| crystal | case | functional | remark | most-stable-site segregation energy, bulk RuAl same-site reference, negative when bound [eV] |
|---|---|---|---|---|
| interstitial N at the Σ7 (321)[-111] symmetric tilt grain boundary in CsCl-type RuAl | solute coverage 1.0 atoms/nm² | r²SCAN | not checked against measurements | -0.70 |